Simulation summary

Q: What does PBE give for a neutral vacancy on the N sublattice (4-fold site) in CdSiN₂ (space group R3m) (28-atom cell)?
A: The average outward relaxation of the first-neighbor shell around the defect is 0.015 Å and the largest displacement magnitude among host-lattice atoms is 0.273 Å.